With r2SCAN meta-GGA, we obtain for TiPdAuAl (F4̄3m, No. 216) a formation energy from the elements of -0.62 eV atom⁻¹.
With r2SCAN+U, we obtain for NaPuMo₂O₈ (I4̄, No. 82) a theoretical smallest direct band-gap energy E_g,dir of 1.45 eV and a theoretical E_g (with SOC) of 1.04 eV.
With r2SCAN+U, we obtain for Sr₆Mn₃RuO₁₄ (Amm2, No. 38) a largest sphere-integrated spin magnetic moment of 2.93 Bohr magnetons.
With r2SCAN meta-GGA, we obtain for Ca₂YS₃ (Immm, No. 71) an elastic modulus c11 of 135 GPa, an elastic modulus c12 of 23.2 GPa, an elastic modulus c13 of 60.7 GPa, an elastic modulus c22 of 175 GPa, an elastic modulus c23 of 23.3 GPa and an elastic modulus c33 of 134 GPa.
Calculations on YAgAu₂Al₂ (P3̄m1, No. 164) with r2SCAN meta-GGA (remark: metallic, and in good metals electrons carry most of the heat) yield a bulk modulus divided by modulus of rigidity of 2.32, a longitudinal speed of sound of 4.13 km s⁻¹, a transverse speed of sound of 2.16 km s⁻¹, an average sound velocity of 2.42 km s⁻¹, a characteristic Debye temperature Θ of 270 K and a lower limit of lattice thermal conductivity of 0.66 W/(m K).
With r2SCAN+rVV10, we obtain for C₇H₇LaN₂O₈ (P1̄, No. 2) an average QTAIM charge of La of 2.31 e, an average QTAIM charge of C of 1.08 e, an average QTAIM charge of O of -1.27 e, an average QTAIM charge of N of -1.29 e and an average QTAIM charge of H of 0.41 e.
Calculations on Sc₅TiGa₆ (C2/m, No. 12) with r2SCAN meta-GGA yield a ρλ figure of merit along the worst transport axis of 30.9 ×10⁻¹⁶ Ω m².
With r2SCAN meta-GGA, we obtain for Sc2Mo3Ge4 (Pnma) a volume of 16.5 Å³/atom.